Calculated properties

We ran CCSD(T) with measured sublimation enthalpies and rev-vdW-DF2's formation energy of the solid on the reaction Ti(CH3)2Cp2(g) + 4 SiH3Cl(g) → TiSi2(s) + 2 SiCl2(g) + 6 C2H4(g) + 2 H2(g) and found that its change in enthalpy on reaction, ΔH, at 298 K is 3.44 eV.
We ran a collision-limit estimate on ωB97M(2)//PBE0-D3(BJ) on the gas-phase reaction SiF3I → SiF3 + I (remark: not checked against measurements) and found that its maximum possible log10 k∞ at 200 °C, k∞ in s⁻¹ is -19.6, its maximum possible log10 k∞ at 300 °C, k∞ in s⁻¹ is -13.3 and its maximum possible log10 k∞ at 400 °C, k∞ in s⁻¹ is -8.8.